Computed values

Crystal	Space group	System	Theory	Remark	E_surf [J/m2]
(100) AlO₄P surface	I-4	10.1 Å thick	PBE+D3(BJ)	doubtful: it includes the strain energy of another functional's geometry	1.16